Computed values

HSE gives a (10-10) slab of YCuPb (roughly 8 Å in thickness, outermost Cu sites occupied by Ag) a computed electronic band gap of 0.00 eV.